Computed values

Q: What does SOGGA give for hexagonal LiNbO$_2$ in No. 194 (-2% equibiaxial strain in (10$\bar{1}$0)) (remark: without LO-TO splitting)?
A: The highest Γ-point phonon frequency is 726 1/cm.